Al4Sb3As (P-43m), interstitial Ru, an ordered alloy
functional: HSE06
distance from the Ru atom to its nearest neighbour, Al (charge +2): 2.73 Å
distance from the Ru atom to its nearest neighbour, Al (charge +1): 2.70 Å

GaAlSb2 (P-4m2), ruthenium in an interstitial position, alloy with an ordered atomic arrangement
functional: DD-RSH-CAM
distance from the Ru atom to its nearest neighbour, Al (charge +1): 2.68 Å
distance from the Ru atom to its nearest neighbour, Ga (charge 0): 2.63 Å